We ran DFT (PBEsol) on monoclinic V2FeCuO7 [C2] (+2.4% biaxial strain in the (010) plane) and found that its net magnetic moment is 0.5 μB/atom.